zinc-blende GaP (F-43m), Ga on P's site, in its lowest form at each charge; HSE06 (remark: the spin is unsure; not checked against measurements); relaxation volume in charge state 0: 9.0 Å^3; biaxial strain coefficient of the defect formation energy ((001) plane, tensile positive), lowest value over all orientations, charge state 0: -84 meV/%; max. slope of formation energy vs. (001) biaxial tensile strain across orientational variants of the defect, charge 0: -43 meV/%; rate of change of the formation energy with uniaxial-stress tensile strain along [110], q = 0, lowest value over orientations: -72 meV/%; strain sensitivity of the defect formation energy under [110] uniaxial tensile stress, signed maximum over orientations (q = 0): -10 meV/%
InP, V_{P}–N_{P} pair, lowest-energy structure taken separately for each charge; HSE06; Ω_rel for q = -1 with EF at the valence-band maximum: -48.0 Å^3; relaxation volume in charge state -1 with the Fermi level at the conduction band minimum: -62.1 Å^3; min. slope of formation energy vs. (001) biaxial tensile strain across orientational variants of the defect, q = -1, EF = VBM: 106 meV/%; largest (most positive) strain derivative of the formation energy among defect orientations, (001) biaxial tension, charge state -1, Fermi level at the valence band maximum: 349 meV/%; dE_f/dε for uniaxial stress ∥ [110] (ε > 0 in tension, q = -1, EF = E_VBM, min. over orientations): 44 meV/%; max. dE_f/dε over orientations (uniaxial stress ∥ [110], tensile ε > 0, q = -1, EF = E_VBM): 174 meV/%